First-principles data

formula & space group & functional & alloy formation enthalpy from the P42/mnm parent compounds GeO2 and SnO2 [meV per atom] \\
\hline
ordered Sn0.5Ge0.5O2 & I41md & rigid-ion Morse (force field) & 44.59 \\